Task: estimate the r2SCAN+rVV10 result for the reaction SbH3(g) → SbH2* + H* (dissociative adsorption) at the two atoms of one dimer (bare Si and bare Si) on otherwise hydrogen-terminated Si(001) 2x1 surface (periodic surface cell, 2.36 nm²).
Answer: r(Sb-Si), bond formed, in the product geometry 2.59 Å and r(H-Si), bond formed, in the product geometry 1.49 Å